monoclinic ordered In$_{0.8}$Al$_{0.2}$P$_{0.2}$As$_{0.8}$ (Cm, monoclinic), neutral Al$_\text{i}$ center, 30-atom cell by PBE (remark: doubtful: the moment doesn't fit the electron count, so bands are partly filled on this k-mesh) → net μ$_{spin}$ per cell 0.556 μB, largest atomic spin magnetic moment 0.017 μB
trigonal TiMoN$_{2}$ (P-3m1, trigonal), neutral B$_\text{i}$ center, 36-atom cell by r2SCAN → largest host-atom relaxation distance 0.121 Å
monoclinic Pt$_{3}$SSe$_{5}$ (Cm, monoclinic), 2D form, 1 layer by PBE+D3(BJ) (remark: doubtful) → ionisation energy 5.81 eV
KTiPBr (R3m) by PBEsol → E$_{form}$ -0.94 eV/atom
monoclinic ScAl$_{3}$O$_{6}$ (Cm, monoclinic), neutral Vac$_\text{O}$ center (next to 1 Al and 2 Sc), 30-atom cell by r2SCAN → average outward displacement of the defect's nearest neighbors -0.113 Å, largest host-atom relaxation distance 0.173 Å
L10 NiAu (110), 6.3 Å film by PBE → surface energy per unit area 1.32 J m⁻²
cubic ordered BaTe$_{0.25}$Se$_{0.75}$ (Pm-3m, cubic) by MACE-MPA-0+D3(BJ) (machine-learned potential) → E$_{form}$ -1.99 eV/atom
WMoN (I41md), (110) surface, 4.5 Å film by PBE (remark: doubtful: it includes the strain energy of another functional's geometry) → surface energy per unit area 2.75 J m⁻²
hexagonal NbWS$_{4}$ (P-6m2, hexagonal), P$_\text{S}$ center (next to 3 W), 1 in 16 by PBE+D3(BJ) (remark: doubtful) → electronic density of states near the Fermi level (within about 0.4 eV) 0.467 states/eV per atom
orthorhombic Ni$_{2}$Pt$_{4}$Si$_{3}$ (Amm2, orthorhombic) by PBEsol → mean separation ⟨d⟩ between nickel and its 4 closest neighbors 2.565 Å
rhombohedral InAlZnO$_{4}$ (R3m, rhombohedral) by PBE → average volume per atom 11.6 Å3/atom
trigonal TiMoSe$_{2}$Te$_{2}$ (P3m1, trigonal), neutral Se$_\text{Te}$ center (next to 3 Mo), 24-atom cell by r²SCAN+D3(BJ) → electronic density of states near the Fermi level (within about 0.4 eV) 0.296 states/eV per atom
TaNbC2 (C2/m), (010) surface, 4.7 Å film by PBEsol → electronic density of states near the Fermi level (within about 0.2 eV) 0.617 states/eV per atom
tetragonal B$_{2}$SbAs (P-4m2, tetragonal) by PET-OMAD-S (machine-learned potential) → Θ$_{D}$ (elastic) 498.2 K
C14 HfCr$_{2}$ (10-10), 4.3 Å film by r2SCAN → electronic density of states near the Fermi level (within about 0.2 eV) 1.255 states/eV per atom
orthorhombic Ti$_{2}$CoNiSi$_{8}$ (Cmmm, orthorhombic), Mn$_\text{Ti}$ center, 1 in 4 by PBE → unit cell dimension a 7.136 Å, b 13.62 Å, lattice parameter c 3.566 Å, ⟨d⟩ from the doped site to its 8 NNs 2.551 Å, per-atom volume change ΔV/V$_{0}$ -2.258 %